Q: What does r²SCAN+rVV10 give for BL FeO(OH) (remark: this method failed a lab check: normal stiffness)?
A: The out-of-plane interlayer stiffness is 195 GPa/nm.